Calculated properties

Q: What does DFT-r2SCAN give for Y4Rh3Zn [Pmmm]?
A: The reflectivity at 450 nm is 37 %, the reflectivity at 550 nm is 46 %, the reflectivity at 633 nm is 59 % and the reflectivity at 650 nm is 60 %.

Task: estimate the r2SCAN+rVV10 result for Pb3OSeS [P2_1/m, No. 11].
Answer: Se 4p orbital occupancy per atom 4.6, occupied Se 4p band centre relative to the VBM -1.92 eV, S 3p orbital occupancy per atom 4.6 and occupied S 3p band centre relative to the VBM -2.53 eV

Q: What does DFT-r2SCAN give for Sc2MgGa3 [Fmmm]?
A: The real part ε_1 of the complex permittivity for 633 nm light is 3.4 and the imaginary part of the dielectric function at 633 nm is 22.

Q: What does r2SCAN+rVV10 give for niobium oxide trifluoride [P-42_1m, No. 113]?
A: The conduction-band effective mass is 1.30 m_0.

Q: What does r2SCAN+rVV10 shifted to the HSE06 gap give for zinc molybdenum oxide [C2/c, No. 15]?
A: The index of refraction along b at a wavelength of 589 nm is 2.14, the RI at 589 nm (52° from the c axis) is 2.35 and the index of refraction at 11° to the a-axis for a wavelength of 589 nm is 2.48.

Q: What does DFT-r2SCAN give for ordered In0.1875Ga0.75Al0.0625 [P4/mmm, No. 123]?
A: The width of the energy range where the principal components of Re ε differ in sign is 0.00 eV and the average interband contribution to Im(ε) in the 800–2500 nm range is 108.

Task: estimate the DFT-r2SCAN result for IrMg2BiO8 [Cmmm, No. 65].
Answer: K_0 140 GPa

Q: What does DFT-r2SCAN give for RhRu3 [P6_3/mmc, No. 194]?
A: The interband ε_2 at 3 eV is 33 and the interband ε_2 at 5 eV is 7.7.